LAK on r²SCAN geometries gives an H atom (neighbours Ga at 1.63 Å (which has 3 O), Zn at 1.84 Å (4 O); nearest O at 2.60 and 2.67 Å) at an O vacancy holding one H (charge +1; as H on metal; the missing O was bonded to 1 In, 1 Ga and 1 Zn; nearest metals Zn at 2.0 Å, Ga at 2.0 Å, In at 2.5 Å, Ga at 2.7 Å and Ga at 3.1 Å) in amorphous InGaZnO4 (remark: such values missed their lab check, which had only other elements; a learned potential made the glass) a quadrupole coupling C_Q of ²H of 0.059 MHz and a field-gradient asymmetry η of 0.46.